Simulation summary

wurtzite GaN in No. 186, Ga-site B paired with Ga-site Fe, charge +1, spin 3, about C1 symmetry, nucleus: Ga with 4 N at 1.94 to 1.96 Å, 3.18 Å from the atom with the most spin | PBEsol on HSE06 geometries (remark: a state with opposed spins is lower; not HSE06's ground state) | C_Q(⁶⁹Ga) 5.91 MHz | net spin within the atom's Voronoi cell 0.014 electrons